Compound; Symmetry; Case; Functional; Remark; Reduction of the lattice thermal conductivity at 300 K [%]; Added thermal resistivity at 300 K [m K/kW]
alpha-Ga2O3; -; nickel interstitial, orientation-averaged, defect charge +2, spin moment 2 μ_B, concentration 1·10²⁰ cm⁻³, neglecting scattering by free electrons and holes; HSE06 (partly with r2SCAN force constants) + T-matrix and Boltzmann transport; "the same calculation in r2SCAN missed its lab check on dopants that give free carriers; the defect's scattering is probably a little low; leaves out scattering by the defect's spin or reorientation"; 18; 15
C; Fd-3m; La on C's site, neutral, 1 unpaired electron, 1e20 defects/cm³; HSE06 (partly with r2SCAN force constants) + T-matrix and Boltzmann transport; "the same calculation in r2SCAN missed its lab check; leaves out scattering by the defect's spin or reorientation; rough, as its electronic state depends on the k-points; the force constants are rough"; 85; 2.2
hexagonal InN; -; nitrogen vacancies, charge state +1, free-carrier scattering neglected, defect concentration 1 × 10²⁰ cm⁻³, directionally averaged; PBEsol (partly with r2SCAN force constants) + T-matrix and Boltzmann transport; "the same calculation in r2SCAN missed its lab check on dopants that give free carriers; the defect's scattering is probably a little low; the host's gap nearly or wholly closes in this functional; a lower structure may have been missed; this charge state may not be the stable one"; 66; 17
zinc-blende GeSi; F-43m; S on Ge's site, ordered model, neutral, 1e20 defects/cm³; r2SCAN + T-matrix and Boltzmann transport; "this method missed its lab check; rough, as its electronic state depends on the k-points; the real, disordered material conducts heat much less well; rough, as a distortion around the defect is nearly unstable; sensitive to a small gap between the defect's levels"; 82; 35
monoclinic HfO2; P21/c; substitutional nickel impurity at the hafnium site, orientation-averaged, defect charge -2, spin moment 2 μ_B, concentration 1·10²⁰ cm⁻³, neglecting scattering by free electrons and holes; PBEsol (partly with r2SCAN force constants) + T-matrix and Boltzmann transport; "the same calculation in r2SCAN missed its lab check on dopants that give free carriers; the defect's scattering is probably a little low; leaves out scattering by the defect's spin or reorientation; the host's anharmonic force constants fit less well than usual"; 19; 17
3C-SiC; F-43m; substitutional tin impurity at the carbon site, defect conc. 1E20/cm3, q = +2, 2 unpaired e⁻, excl. free-carrier scattering; r2SCAN + T-matrix and Boltzmann transport; "this method missed its lab check on dopants that give free carriers; the defect's scattering is probably a little low; leaves out scattering by the defect's spin or reorientation; may not be converged in the phonon mesh; rough, as its electronic state depends on the k-points"; 70; 4.6
wurtzite AlN; -; substitutional cerium impurity at the aluminum site, neutral defect, S = 1/2, concentration 1 × 10²⁰ cm⁻³, directionally averaged; PBEsol (partly with r2SCAN force constants) + T-matrix and Boltzmann transport; "the same calculation in r2SCAN missed its lab check; leaves out scattering by the defect's spin or reorientation; sensitive to a small gap between the defect's levels"; 67; 6.6
zinc-blende ZnTe; -; tellurium vacancies, +2 charge state, 1 × 10²⁰ defects per cm³, excluding phonon scattering by free carriers; r2SCAN + T-matrix and Boltzmann transport; "this method missed its lab check on dopants that give free carriers; the defect's scattering is probably a little low; a lower structure may have been missed; this charge state may not be the stable one"; 64; 98
bixbyite In2O3; Ia-3; Pb on In's site, C2-symmetric In site, charge +1, no free-carrier scattering, 1e20 defects/cm³; HSE06 (partly with r2SCAN force constants) + T-matrix and Boltzmann transport; "the same calculation in r2SCAN missed its lab check on dopants that give free carriers; the defect's scattering is probably a little low"; 7.2; 6.1